Relaxed structures from a DFT study of dicobalt hexacarbonyl tert-butylacetylene adsorbed on chlorinated rutile TiO2(110), with 2.6 terminal Cl and 2.6 bridging Cl per nm²

They can include metastable forms and reference structures, such as a clean host or a free molecule. Learned potentials proposed many of the starting structures, and made any amorphous part.

A slab (C12Cl12Co2H34O156Ti72), relaxed in r2SCAN+rVV10 with the first 108 atoms held:
288
Lattice="17.7045 0 0 0 12.9648 0 0 0 35" pbc="T T F"
H 0.857 6.479 5
H 3.808 6.479 5
H 6.759 6.479 5
H 9.71 6.479 5
H 12.66 6.479 5
H 15.611 6.479 5
H 0.857 12.962 5
H 3.808 12.962 5
H 6.759 12.962 5
H 9.71 12.962 5
H 12.66 12.962 5
H 15.611 12.962 5
H 2.945 4.038 5.433
H 5.896 4.038 5.433
H 8.846 4.038 5.433
H 11.797 4.038 5.433
H 14.748 4.038 5.433
H 17.698 4.038 5.433
O 2.939 6.291 5.391
O 5.889 6.291 5.391
O 8.84 6.291 5.391
O 11.791 6.291 5.391
O 14.742 6.291 5.391
O 17.692 6.291 5.391
H 2.945 10.521 5.433
H 5.896 10.521 5.433
H 8.846 10.521 5.433
H 11.797 10.521 5.433
H 14.748 10.521 5.433
H 17.699 10.521 5.433
O 2.938 12.774 5.391
O 5.889 12.773 5.391
O 8.84 12.773 5.391
O 11.791 12.773 5.391
O 14.742 12.773 5.391
O 17.692 12.774 5.391
O 0 3.241 6.001
O 2.951 3.241 6.001
O 5.902 3.241 6.001
O 8.852 3.241 6.001
O 11.803 3.241 6.001
O 14.754 3.241 6.001
O 0 9.724 6.001
O 2.951 9.724 6.001
O 5.901 9.724 6.001
O 8.852 9.724 6.001
O 11.803 9.724 6.001
O 14.754 9.724 6.001
Ti 0 0 7.27
Ti 2.951 0 7.27
Ti 5.902 0 7.27
Ti 8.852 0 7.27
Ti 11.803 0 7.27
Ti 14.754 0 7.27
O 1.475 1.269 7.27
O 4.426 1.269 7.27
O 7.377 1.269 7.27
O 10.328 1.269 7.27
O 13.278 1.269 7.27
O 16.229 1.269 7.27
Ti 1.475 3.241 7.27
Ti 4.426 3.241 7.27
Ti 7.377 3.241 7.27
Ti 10.328 3.241 7.27
Ti 13.278 3.241 7.27
Ti 16.229 3.241 7.27
O 1.475 5.214 7.27
O 4.426 5.214 7.27
O 7.377 5.214 7.27
O 10.328 5.214 7.27
O 13.278 5.214 7.27
O 16.229 5.214 7.27
Ti 0 6.482 7.27
Ti 2.951 6.482 7.27
Ti 5.902 6.482 7.27
Ti 8.852 6.482 7.27
Ti 11.803 6.482 7.27
Ti 14.754 6.482 7.27
O 1.475 7.751 7.27
O 4.426 7.751 7.27
O 7.377 7.751 7.27
O 10.328 7.751 7.27
O 13.278 7.751 7.27
O 16.229 7.751 7.27
Ti 1.475 9.724 7.27
Ti 4.426 9.724 7.27
Ti 7.377 9.724 7.27
Ti 10.328 9.724 7.27
Ti 13.278 9.724 7.27
Ti 16.229 9.724 7.27
O 1.475 11.696 7.27
O 4.426 11.696 7.27
O 7.377 11.696 7.27
O 10.328 11.696 7.27
O 13.278 11.696 7.27
O 16.229 11.696 7.27
O 0 3.241 8.538
O 2.951 3.241 8.538
O 5.902 3.241 8.538
O 8.852 3.241 8.538
O 11.803 3.241 8.538
O 14.754 3.241 8.538
O 0 9.724 8.538
O 2.951 9.724 8.538
O 5.901 9.724 8.538
O 8.852 9.724 8.538
O 11.803 9.724 8.538
O 14.754 9.724 8.538
O 0.009 6.46 9.278
O 2.965 6.465 9.284
O 5.898 6.467 9.271
O 8.883 6.466 9.266
O 11.831 6.462 9.302
O 14.738 6.457 9.296
O 0.021 12.949 9.28
O 2.97 12.945 9.306
O 5.883 12.94 9.29
O 8.863 12.943 9.272
O 11.827 12.948 9.286
O 14.76 12.95 9.287
Ti 7.386 6.464 10.353
Ti 16.168 6.472 10.443
Ti 16.239 12.948 10.4
Ti 7.313 12.955 10.443
O 1.472 1.965 10.543
O 4.435 1.965 10.546
O 7.386 1.964 10.527
O 10.334 1.962 10.531
O 13.293 1.965 10.545
O 16.235 1.96 10.539
Ti 11.802 3.236 10.527
O 1.469 4.49 10.54
O 4.435 4.497 10.53
O 7.383 4.502 10.523
O 10.338 4.493 10.538
O 16.238 4.487 10.545
Ti 1.505 6.473 10.491
Ti 10.447 6.462 10.498
O 1.484 8.441 10.53
O 4.442 8.443 10.54
O 7.381 8.437 10.523
O 10.322 8.443 10.536
O 13.286 8.444 10.538
O 16.241 8.443 10.525
Ti 2.953 9.718 10.528
Ti 8.866 9.718 10.548
O 1.487 10.972 10.546
O 7.384 10.966 10.543
O 10.32 10.97 10.542
O 13.287 10.976 10.536
O 16.236 10.98 10.541
Ti 1.577 12.944 10.511
Ti 10.366 12.955 10.472
Ti 0.014 3.236 10.55
Ti 2.964 3.212 10.594
Ti 5.908 3.237 10.558
Ti 8.851 3.227 10.649
Ti 14.754 3.218 10.569
O 13.292 4.483 10.569
Ti 4.346 6.456 10.595
Ti -0.001 9.707 10.649
Ti 5.905 9.697 10.571
Ti 11.816 9.693 10.594
Ti 14.759 9.716 10.553
O 4.441 10.962 10.572
Ti 13.224 12.939 10.616
Ti 13.307 6.47 10.731
Ti 4.45 12.952 10.72
O 0.014 6.457 11.778
O 2.954 6.463 11.81
O 5.927 6.471 11.794
O 8.831 6.47 11.777
O 11.792 6.465 11.848
O 14.794 6.471 11.838
O 8.862 12.941 11.762
O 5.943 12.952 11.826
O 11.8 12.95 11.811
O 14.766 12.959 11.825
O 17.697 12.958 11.808
O 2.946 12.946 11.851
O 2.977 3.239 12.505
O 11.788 3.231 12.503
O 5.912 3.253 12.5
O 8.847 3.253 12.541
O 0.007 9.71 12.542
O 2.948 9.697 12.505
O 11.823 9.702 12.499
O 14.753 9.702 12.493
O 0 3.223 12.569
O 14.781 3.229 12.576
O 5.938 9.688 12.578
O 8.839 9.682 12.565
Ti 0.019 6.465 13.55
Ti 8.86 6.466 13.545
Ti 8.864 12.952 13.53
Ti 5.899 6.501 13.581
Ti 0.009 12.94 13.606
Ti 14.745 0.009 13.652
Ti 16.254 3.233 13.679
Ti 7.404 9.721 13.693
O 1.472 1.243 13.835
O 7.436 1.25 13.776
O 10.293 1.243 13.805
O 13.278 1.248 13.837
O 16.229 1.256 13.845
Ti 7.256 3.247 13.817
Ti 10.381 3.221 13.815
O 10.277 5.207 13.825
O 16.277 5.196 13.845
O 1.459 7.715 13.84
O 4.449 7.726 13.843
O 10.3 7.724 13.827
O 16.287 7.724 13.792
Ti 1.545 9.707 13.806
Ti 16.104 9.718 13.795
O 1.45 11.684 13.821
O 7.424 11.671 13.83
O 10.315 11.687 13.806
O 16.226 11.696 13.816
O 4.446 1.221 13.851
Ti 1.659 3.222 13.858
Ti 13.147 3.253 13.87
O 1.481 5.214 13.85
O 4.473 5.242 13.894
O 7.377 5.239 13.893
O 13.297 5.211 13.872
O 7.385 7.718 13.897
O 13.28 7.699 13.873
Ti 4.312 9.744 13.885
Ti 10.5 9.704 13.855
O 4.468 11.686 13.858
O 13.286 11.716 13.857
Ti 5.946 0.011 14.015
Ti 4.465 3.227 13.965
Ti 11.791 6.467 14.045
Ti 14.789 6.487 14.02
Ti 13.307 9.698 13.958
Ti 11.795 12.937 14.014
Ti 2.958 12.957 14.017
Ti 2.96 6.465 14.075
O 2.991 3.225 15.037
O 5.923 3.207 15.025
O 11.768 3.231 14.994
O 2.924 9.717 14.997
O 11.835 9.708 15.032
O 14.772 9.707 15.011
Cl 14.703 3.209 15.643
Cl 0.061 3.25 15.65
Cl 8.918 9.727 15.647
Cl 8.854 3.2 15.667
Cl 5.853 9.647 15.66
Cl 0.005 9.657 15.658
O 14.75 12.928 15.943
O 17.605 12.894 15.904
Cl 11.626 0.008 16.243
Cl 6.186 0.084 16.22
Cl 14.986 6.571 16.236
Cl 2.925 12.918 16.241
Cl 11.62 6.443 16.253
Cl 2.928 6.508 16.287
C 17.544 0.056 17.049
C 14.777 0.267 17.058
H 15.665 10.494 17.255
H 14.058 10.614 17.983
H 14.961 9.096 18.058
C 15.055 10.182 18.102
Co 14.964 0.674 18.747
Co 17.373 0.342 18.763
H 17.691 10.025 18.766
C 14.923 2.46 18.945
C 0.202 2.037 19.024
O 14.913 3.589 19.093
O 0.528 3.111 19.214
C 13.359 0.305 19.361
C 15.695 10.61 19.419
C 15.963 12.088 19.437
C 1.107 12.489 19.367
C 17.02 9.855 19.609
O 12.311 0.075 19.747
H 16.815 8.785 19.668
O 2.056 11.986 19.746
C 16.123 0.173 20.247
H 17.524 10.159 20.528
H 13.808 10.814 20.5
H 14.542 9.213 20.595
C 14.757 10.284 20.592
H 16.152 0.463 21.285
H 15.214 10.548 21.547

A slab (C12Cl12Co2H34O156Ti72), relaxed in r2SCAN+rVV10 with the first 108 atoms held:
288
Lattice="17.7045 0 0 0 12.9648 0 0 0 35" pbc="T T F"
H 0.857 6.479 5
H 3.808 6.479 5
H 6.759 6.479 5
H 9.71 6.479 5
H 12.66 6.479 5
H 15.611 6.479 5
H 0.857 12.962 5
H 3.808 12.962 5
H 6.759 12.962 5
H 9.71 12.962 5
H 12.66 12.962 5
H 15.611 12.962 5
H 2.945 4.038 5.433
H 5.896 4.038 5.433
H 8.846 4.038 5.433
H 11.797 4.038 5.433
H 14.748 4.038 5.433
H 17.698 4.038 5.433
O 2.939 6.291 5.391
O 5.889 6.291 5.391
O 8.84 6.291 5.391
O 11.791 6.291 5.391
O 14.742 6.291 5.391
O 17.692 6.291 5.391
H 2.945 10.521 5.433
H 5.896 10.521 5.433
H 8.846 10.521 5.433
H 11.797 10.521 5.433
H 14.748 10.521 5.433
H 17.699 10.521 5.433
O 2.938 12.774 5.391
O 5.889 12.773 5.391
O 8.84 12.773 5.391
O 11.791 12.773 5.391
O 14.742 12.773 5.391
O 17.692 12.774 5.391
O 0 3.241 6.001
O 2.951 3.241 6.001
O 5.902 3.241 6.001
O 8.852 3.241 6.001
O 11.803 3.241 6.001
O 14.754 3.241 6.001
O 0 9.724 6.001
O 2.951 9.724 6.001
O 5.901 9.724 6.001
O 8.852 9.724 6.001
O 11.803 9.724 6.001
O 14.754 9.724 6.001
Ti 0 0 7.27
Ti 2.951 0 7.27
Ti 5.902 0 7.27
Ti 8.852 0 7.27
Ti 11.803 0 7.27
Ti 14.754 0 7.27
O 1.475 1.269 7.27
O 4.426 1.269 7.27
O 7.377 1.269 7.27
O 10.328 1.269 7.27
O 13.278 1.269 7.27
O 16.229 1.269 7.27
Ti 1.475 3.241 7.27
Ti 4.426 3.241 7.27
Ti 7.377 3.241 7.27
Ti 10.328 3.241 7.27
Ti 13.278 3.241 7.27
Ti 16.229 3.241 7.27
O 1.475 5.214 7.27
O 4.426 5.214 7.27
O 7.377 5.214 7.27
O 10.328 5.214 7.27
O 13.278 5.214 7.27
O 16.229 5.214 7.27
Ti 0 6.482 7.27
Ti 2.951 6.482 7.27
Ti 5.902 6.482 7.27
Ti 8.852 6.482 7.27
Ti 11.803 6.482 7.27
Ti 14.754 6.482 7.27
O 1.475 7.751 7.27
O 4.426 7.751 7.27
O 7.377 7.751 7.27
O 10.328 7.751 7.27
O 13.278 7.751 7.27
O 16.229 7.751 7.27
Ti 1.475 9.724 7.27
Ti 4.426 9.724 7.27
Ti 7.377 9.724 7.27
Ti 10.328 9.724 7.27
Ti 13.278 9.724 7.27
Ti 16.229 9.724 7.27
O 1.475 11.696 7.27
O 4.426 11.696 7.27
O 7.377 11.696 7.27
O 10.328 11.696 7.27
O 13.278 11.696 7.27
O 16.229 11.696 7.27
O 0 3.241 8.538
O 2.951 3.241 8.538
O 5.902 3.241 8.538
O 8.852 3.241 8.538
O 11.803 3.241 8.538
O 14.754 3.241 8.538
O 0 9.724 8.538
O 2.951 9.724 8.538
O 5.901 9.724 8.538
O 8.852 9.724 8.538
O 11.803 9.724 8.538
O 14.754 9.724 8.538
O 0.011 6.46 9.272
O 2.974 6.466 9.286
O 5.907 6.468 9.287
O 8.874 6.466 9.28
O 11.823 6.463 9.307
O 14.735 6.457 9.291
O 0.03 12.948 9.266
O 2.979 12.944 9.302
O 5.886 12.939 9.296
O 8.862 12.942 9.277
O 11.817 12.948 9.284
O 14.75 12.949 9.271
Ti 7.387 6.463 10.399
Ti 16.166 6.468 10.442
Ti 16.238 12.943 10.353
Ti 7.316 12.95 10.443
O 1.47 1.961 10.536
O 4.433 1.961 10.538
O 7.389 1.96 10.525
O 10.336 1.958 10.53
O 13.294 1.96 10.54
O 16.233 1.954 10.523
Ti 0.016 3.238 10.548
Ti 11.808 3.242 10.529
O 1.467 4.488 10.542
O 4.435 4.494 10.536
O 7.384 4.497 10.54
O 10.34 4.489 10.545
O 16.236 4.483 10.543
Ti 1.514 6.479 10.473
Ti 10.429 6.465 10.51
O 1.482 8.444 10.531
O 4.44 8.447 10.545
O 7.382 8.443 10.538
O 10.324 8.447 10.543
O 13.286 8.447 10.546
O 16.238 8.446 10.527
Ti 2.952 9.724 10.525
O 1.485 10.976 10.538
O 7.386 10.969 10.545
O 10.321 10.972 10.54
O 13.288 10.979 10.53
O 16.235 10.984 10.523
Ti 1.595 12.948 10.498
Ti 10.358 12.963 10.492
Ti 2.964 3.213 10.594
Ti 5.907 3.228 10.552
Ti 8.852 3.225 10.648
Ti 14.759 3.208 10.57
O 13.294 4.479 10.572
Ti 4.372 6.454 10.615
Ti -0.001 9.71 10.649
Ti 5.904 9.694 10.568
Ti 8.868 9.722 10.551
Ti 11.817 9.698 10.595
Ti 14.761 9.713 10.557
O 4.44 10.966 10.569
Ti 13.198 12.936 10.594
Ti 13.303 6.469 10.72
Ti 4.455 12.951 10.731
O 0.01 6.458 11.762
O 2.948 6.468 11.811
O 5.914 6.476 11.824
O 8.845 6.474 11.807
O 14.796 6.469 11.827
O 2.94 12.947 11.848
O 8.867 12.939 11.778
O 11.806 12.945 11.809
O 5.942 12.953 11.838
O 14.779 12.954 11.794
O 17.683 12.952 11.777
O 11.799 6.463 11.851
O 2.971 3.22 12.499
O 5.9 3.219 12.493
O 8.859 3.227 12.543
O 11.8 3.214 12.506
O 2.935 9.714 12.502
O 11.829 9.721 12.505
O 14.764 9.735 12.5
O 17.699 9.735 12.541
O 14.79 3.205 12.578
O 17.691 3.2 12.565
O 5.929 9.711 12.575
O 8.852 9.705 12.569
Ti 0.012 6.469 13.53
Ti 0.007 12.948 13.545
Ti 8.871 12.946 13.549
Ti 14.751 0.019 13.581
Ti 8.862 6.455 13.605
Ti 16.257 3.238 13.693
Ti 5.893 6.491 13.651
Ti 7.402 9.714 13.679
O 1.448 1.242 13.826
O 7.434 1.241 13.792
O 10.311 1.232 13.841
O 13.301 1.243 13.844
Ti 7.252 3.234 13.794
Ti 10.397 3.223 13.806
O 1.464 5.205 13.806
O 7.373 5.213 13.815
O 10.303 5.201 13.82
O 16.276 5.188 13.83
O 1.441 7.725 13.806
O 4.425 7.731 13.836
O 7.377 7.737 13.845
O 10.324 7.725 13.835
O 16.289 7.732 13.776
Ti 1.528 9.703 13.815
Ti 16.108 9.728 13.816
O 1.424 11.69 13.825
O 7.425 11.678 13.844
O 4.428 1.216 13.872
O 16.237 1.236 13.897
Ti 1.648 3.222 13.855
Ti 13.164 3.261 13.886
O 4.434 5.234 13.858
O 13.321 5.202 13.857
O 13.298 7.703 13.851
Ti 4.295 9.736 13.868
Ti 10.511 9.703 13.86
O 4.444 11.693 13.871
O 10.333 11.696 13.851
O 13.325 11.725 13.894
O 16.229 11.721 13.893
Ti 5.937 0.004 14.019
Ti 4.455 3.216 13.957
Ti 2.943 6.456 14.016
Ti 11.811 6.474 14.016
Ti 14.799 6.493 14.014
Ti 13.317 9.709 13.965
Ti 2.939 12.95 14.045
Ti 11.812 12.946 14.075
O 2.983 3.225 15.032
O 5.92 3.224 15.01
O 11.776 3.234 14.997
O 2.916 9.714 14.993
O 11.844 9.707 15.037
O 14.776 9.69 15.024
Cl 0.065 3.244 15.647
Cl 5.85 9.695 15.641
Cl 8.855 3.176 15.658
Cl 14.705 3.164 15.66
Cl 0.002 9.682 15.667
Cl 8.913 9.73 15.651
O 8.754 6.406 15.9
O 5.899 6.455 15.942
Cl 6.134 0.089 16.236
Cl 11.778 6.433 16.241
Cl 2.776 6.488 16.244
Cl 15.039 6.566 16.219
Cl 11.78 0.024 16.288
Cl 2.768 12.925 16.253
C 8.697 6.51 17.047
C 5.937 6.77 17.054
H 6.781 4.005 17.249
H 5.162 4.185 17.939
H 6.01 2.638 18.043
C 6.141 3.721 18.083
Co 6.138 7.186 18.74
H 8.751 3.476 18.802
Co 8.534 6.776 18.765
C 6.165 8.972 18.927
C 9.128 8.45 19.039
O 6.2 10.102 19.068
O 9.494 9.509 19.235
C 6.766 4.133 19.413
C 7.083 5.601 19.433
C 9.942 5.902 19.362
C 4.52 6.884 19.357
C 8.059 3.336 19.634
H 7.818 2.274 19.697
O 10.873 5.363 19.736
O 3.464 6.701 19.745
C 7.274 6.645 20.244
H 4.86 4.4 20.447
H 5.545 2.78 20.569
H 8.557 3.631 20.56
C 5.79 3.844 20.565
H 7.306 6.933 21.282
H 6.232 4.101 21.529

A slab (C12Cl12Co2H34O156Ti72), relaxed in r2SCAN+rVV10 with the first 108 atoms held:
288
Lattice="17.7045 0 0 0 12.9648 0 0 0 35" pbc="T T F"
H 0.857 6.479 5
H 3.808 6.479 5
H 6.759 6.479 5
H 9.71 6.479 5
H 12.66 6.479 5
H 15.611 6.479 5
H 0.857 12.962 5
H 3.808 12.962 5
H 6.759 12.962 5
H 9.71 12.962 5
H 12.66 12.962 5
H 15.611 12.962 5
H 2.945 4.038 5.433
H 5.896 4.038 5.433
H 8.846 4.038 5.433
H 11.797 4.038 5.433
H 14.748 4.038 5.433
H 17.698 4.038 5.433
O 2.939 6.291 5.391
O 5.889 6.291 5.391
O 8.84 6.291 5.391
O 11.791 6.291 5.391
O 14.742 6.291 5.391
O 17.692 6.291 5.391
H 2.945 10.521 5.433
H 5.896 10.521 5.433
H 8.846 10.521 5.433
H 11.797 10.521 5.433
H 14.748 10.521 5.433
H 17.699 10.521 5.433
O 2.938 12.774 5.391
O 5.889 12.773 5.391
O 8.84 12.773 5.391
O 11.791 12.773 5.391
O 14.742 12.773 5.391
O 17.692 12.774 5.391
O 0 3.241 6.001
O 2.951 3.241 6.001
O 5.902 3.241 6.001
O 8.852 3.241 6.001
O 11.803 3.241 6.001
O 14.754 3.241 6.001
O 0 9.724 6.001
O 2.951 9.724 6.001
O 5.901 9.724 6.001
O 8.852 9.724 6.001
O 11.803 9.724 6.001
O 14.754 9.724 6.001
Ti 0 0 7.27
Ti 2.951 0 7.27
Ti 5.902 0 7.27
Ti 8.852 0 7.27
Ti 11.803 0 7.27
Ti 14.754 0 7.27
O 1.475 1.269 7.27
O 4.426 1.269 7.27
O 7.377 1.269 7.27
O 10.328 1.269 7.27
O 13.278 1.269 7.27
O 16.229 1.269 7.27
Ti 1.475 3.241 7.27
Ti 4.426 3.241 7.27
Ti 7.377 3.241 7.27
Ti 10.328 3.241 7.27
Ti 13.278 3.241 7.27
Ti 16.229 3.241 7.27
O 1.475 5.214 7.27
O 4.426 5.214 7.27
O 7.377 5.214 7.27
O 10.328 5.214 7.27
O 13.278 5.214 7.27
O 16.229 5.214 7.27
Ti 0 6.482 7.27
Ti 2.951 6.482 7.27
Ti 5.902 6.482 7.27
Ti 8.852 6.482 7.27
Ti 11.803 6.482 7.27
Ti 14.754 6.482 7.27
O 1.475 7.751 7.27
O 4.426 7.751 7.27
O 7.377 7.751 7.27
O 10.328 7.751 7.27
O 13.278 7.751 7.27
O 16.229 7.751 7.27
Ti 1.475 9.724 7.27
Ti 4.426 9.724 7.27
Ti 7.377 9.724 7.27
Ti 10.328 9.724 7.27
Ti 13.278 9.724 7.27
Ti 16.229 9.724 7.27
O 1.475 11.696 7.27
O 4.426 11.696 7.27
O 7.377 11.696 7.27
O 10.328 11.696 7.27
O 13.278 11.696 7.27
O 16.229 11.696 7.27
O 0 3.241 8.538
O 2.951 3.241 8.538
O 5.902 3.241 8.538
O 8.852 3.241 8.538
O 11.803 3.241 8.538
O 14.754 3.241 8.538
O 0 9.724 8.538
O 2.951 9.724 8.538
O 5.901 9.724 8.538
O 8.852 9.724 8.538
O 11.803 9.724 8.538
O 14.754 9.724 8.538
O 0.011 6.46 9.272
O 2.974 6.466 9.286
O 5.908 6.468 9.287
O 8.874 6.466 9.28
O 11.823 6.463 9.307
O 14.735 6.457 9.291
O 0.03 12.948 9.266
O 2.979 12.944 9.302
O 5.886 12.939 9.296
O 8.862 12.942 9.278
O 11.817 12.948 9.284
O 14.75 12.95 9.271
Ti 7.387 6.463 10.399
Ti 16.165 6.468 10.442
Ti 7.316 12.95 10.443
Ti 16.238 12.943 10.353
O 1.47 1.961 10.536
O 4.433 1.96 10.538
O 7.389 1.96 10.525
O 10.336 1.958 10.53
O 13.294 1.96 10.54
O 16.233 1.954 10.523
Ti 0.015 3.239 10.548
Ti 11.808 3.243 10.529
O 1.467 4.487 10.541
O 4.435 4.494 10.536
O 7.383 4.497 10.541
O 10.339 4.489 10.545
O 16.236 4.483 10.543
Ti 1.514 6.48 10.472
Ti 10.429 6.466 10.51
O 1.482 8.444 10.531
O 4.44 8.447 10.545
O 7.382 8.442 10.538
O 10.324 8.447 10.543
O 13.286 8.447 10.546
O 16.238 8.446 10.527
Ti 2.952 9.724 10.526
O 1.485 10.976 10.538
O 7.385 10.969 10.545
O 10.321 10.972 10.54
O 13.288 10.979 10.53
O 16.235 10.984 10.523
Ti 1.595 12.948 10.498
Ti 10.358 12.963 10.492
Ti 2.964 3.214 10.594
Ti 5.907 3.227 10.553
Ti 8.852 3.226 10.648
Ti 14.758 3.207 10.57
O 13.293 4.479 10.572
Ti 4.372 6.454 10.615
Ti -0.002 9.71 10.649
Ti 5.903 9.693 10.568
Ti 8.867 9.722 10.55
Ti 11.816 9.699 10.594
Ti 14.76 9.713 10.557
O 4.44 10.966 10.57
Ti 13.198 12.936 10.594
Ti 13.302 6.469 10.72
Ti 4.455 12.951 10.731
O 0.01 6.457 11.762
O 2.947 6.468 11.811
O 5.914 6.476 11.824
O 8.845 6.474 11.808
O 14.795 6.469 11.827
O 2.94 12.947 11.848
O 8.867 12.939 11.778
O 11.806 12.945 11.809
O 5.942 12.953 11.838
O 14.779 12.954 11.794
O 17.683 12.952 11.777
O 11.799 6.463 11.851
O 2.971 3.219 12.499
O 5.9 3.218 12.493
O 8.859 3.227 12.543
O 11.8 3.214 12.506
O 2.936 9.714 12.503
O 11.829 9.721 12.505
O 14.764 9.735 12.5
O 17.699 9.735 12.541
O 14.79 3.205 12.578
O 17.691 3.2 12.565
O 5.928 9.71 12.576
O 8.851 9.705 12.569
Ti 0.011 6.469 13.53
Ti 0.007 12.948 13.546
Ti 8.871 12.947 13.55
Ti 14.751 0.019 13.581
Ti 8.861 6.456 13.605
Ti 16.257 3.238 13.693
Ti 5.892 6.491 13.651
Ti 7.402 9.715 13.68
O 1.448 1.241 13.827
O 7.434 1.241 13.793
O 10.311 1.232 13.841
O 13.301 1.243 13.844
Ti 7.252 3.235 13.794
Ti 10.397 3.224 13.806
O 1.463 5.204 13.806
O 7.373 5.213 13.815
O 10.302 5.202 13.821
O 16.276 5.188 13.83
O 1.441 7.725 13.805
O 4.425 7.73 13.837
O 7.377 7.737 13.845
O 10.323 7.725 13.835
O 16.288 7.732 13.775
Ti 1.528 9.703 13.815
Ti 16.108 9.728 13.816
O 1.424 11.689 13.825
O 7.424 11.677 13.845
O 4.428 1.216 13.873
O 16.237 1.236 13.897
Ti 1.648 3.221 13.855
Ti 13.164 3.262 13.886
O 4.433 5.233 13.857
O 13.32 5.203 13.858
O 13.297 7.704 13.851
Ti 4.295 9.736 13.87
Ti 10.511 9.704 13.858
O 4.444 11.693 13.872
O 10.333 11.696 13.851
O 13.325 11.725 13.893
O 16.229 11.722 13.893
Ti 5.936 0.004 14.019
Ti 4.455 3.216 13.958
Ti 2.942 6.454 14.014
Ti 11.809 6.476 14.017
Ti 14.797 6.493 14.014
Ti 13.317 9.709 13.965
Ti 2.939 12.95 14.045
Ti 11.812 12.947 14.076
O 2.982 3.225 15.032
O 5.92 3.224 15.01
O 11.776 3.234 14.997
O 2.916 9.713 14.994
O 11.844 9.707 15.037
O 14.775 9.69 15.024
Cl 0.065 3.245 15.647
Cl 5.85 9.69 15.642
Cl 8.855 3.177 15.659
Cl 14.705 3.164 15.66
Cl 0.002 9.682 15.667
Cl 8.914 9.732 15.65
O 5.898 6.44 15.942
O 8.753 6.41 15.902
Cl 6.133 0.088 16.236
Cl 11.778 6.436 16.241
Cl 2.775 6.489 16.243
Cl 15.039 6.566 16.219
Cl 11.781 0.024 16.288
Cl 2.768 12.925 16.253
C 8.693 6.525 17.049
C 5.927 6.741 17.058
H 6.798 3.998 17.246
H 6.079 2.605 18.044
H 5.189 4.13 17.968
C 6.181 3.691 18.09
Co 6.118 7.146 18.748
H 8.814 3.511 18.762
Co 8.524 6.794 18.766
C 6.095 8.932 18.943
C 9.074 8.482 19.042
O 6.098 10.062 19.084
O 9.413 9.55 19.244
C 6.821 4.109 19.411
C 7.103 5.584 19.434
C 9.954 5.957 19.361
C 4.51 6.789 19.364
C 8.138 3.341 19.601
H 7.924 2.272 19.652
O 10.899 5.441 19.734
O 3.462 6.567 19.753
C 7.271 6.63 20.248
H 8.642 3.636 20.523
H 4.93 4.324 20.483
H 5.654 2.719 20.579
C 5.875 3.788 20.578
H 7.299 6.917 21.286
H 6.33 4.048 21.536
